Computed values

- Fe2Co2Pt3 in I4mm: EAM (force field) (remark: doubtful: it relaxed to a cell whose proportions differ from the given one's by over 8%) bulk elastic modulus 208 GPa
- ordered Si₀.₅Ge₀.₅ in P6₃/mmc: LDA bulk elastic modulus 84 GPa
- α-tin: LAK bulk elastic modulus 36 GPa [expt.: bulk modulus 42.6 GPa (α (diamond cubic))]
- GaIn₂PAs₂ in Imm2: MACE-MPA-0 (machine-learned potential) bulk elastic modulus 59 GPa
- In₄ZnSiN₆ in Cm: SevenNet-0 (machine-learned potential) bulk elastic modulus 132 GPa
- In8P7As in R3: MACE-MPA-0 (machine-learned potential) bulk elastic modulus 55 GPa
- MnMgF₄ in Cmmm: PBEsol bulk elastic modulus 99 GPa
- ordered Al₀.₅In₀.₅N in R3̄m: PBE bulk elastic modulus 198 GPa
- Na₃Cl₂Br in Immm: PET-OMat-S+D3(BJ) (machine-learned potential) bulk elastic modulus 26 GPa
- ordered AlSe₀.₇₅S₀.₂₅ in P3m1: PET-MAD-S 1.6+D3(BJ) (machine-learned potential) bulk elastic modulus 39 GPa
- La₂Na₂Si₃O₁₀ in I4/mmm: SevenNet-l3i5+D3(BJ) (machine-learned potential) bulk elastic modulus 90 GPa
- InGa₅N₆ in P4/mmm: PET-MAD-S 1.6 (machine-learned potential) bulk elastic modulus 233 GPa
- Co3Pd2 in C2/m: MACE-MPA-0 (machine-learned potential) bulk elastic modulus 184 GPa
- TaMg₇ in Fm3̄m: EAM (force field) bulk elastic modulus 50 GPa
- Ga₅NP₄ in R3m: MACE-MPA-0 (machine-learned potential) bulk elastic modulus 82 GPa
- Cr₂CuS₂Te₂ in Cm: MACE-MPA-0 (machine-learned potential) bulk elastic modulus 64 GPa
- wurtzite cadmium selenide in P6₃mc: PBEsol+D3(BJ) bulk elastic modulus 63 GPa [expt.: bulk modulus 53 GPa]
- ordered HfS₁.₇₅Se₀.₂₅ in Pm: PET-OMAD-S+D3(BJ) (machine-learned potential) bulk elastic modulus 45 GPa
- AgPtMo₃W₃ in Pmmm: PBEsol bulk elastic modulus 282 GPa
- Cr₄MgO₈ in F4̄3m: MACE-MPA-0 (machine-learned potential) bulk elastic modulus 108 GPa
- Au₂Li₇N₃ in R3̄m: PBE bulk elastic modulus 67 GPa
- TaSi₃Ge₄ in P4̄3m: PBEsol bulk elastic modulus 78 GPa
- moncheite (platinum ditelluride): PBE+D3(BJ) bulk elastic modulus 75 GPa
- Bi₄In₂Ca₃ in Pnnm: SevenNet-0 (machine-learned potential) bulk elastic modulus 31 GPa
- GaZr₃Hf₂ in P6̄m2: PET-OMat-S (machine-learned potential) bulk elastic modulus 95 GPa
- B1 lead selenide: PBEsol bulk elastic modulus 54 GPa [expt.: bulk modulus 54.1 GPa (298 K)]
- Heusler GaMnCo₂: PBE bulk elastic modulus 192 GPa
- Co3NiGeSi3 in R3: MACE-MPA-0 (machine-learned potential) bulk elastic modulus 218 GPa
- rutile niobium dioxide: r2SCAN bulk elastic modulus 258 GPa [expt.: NbO2 (tetragonal, I41/a): bulk modulus 235.42 GPa (296 K, adiabatic, Hill average from single-crystal constants, ultrasonic pulse)]
- GaIn₅P₆ in P31m: r2SCAN bulk elastic modulus 71 GPa
- Sc2GaN3 in P-6m2: MACE-MPA-0 (machine-learned potential) bulk elastic modulus 146 GPa
- NiCo₅Si₃ in Amm2: MACE-MPA-0 (machine-learned potential) bulk elastic modulus 206 GPa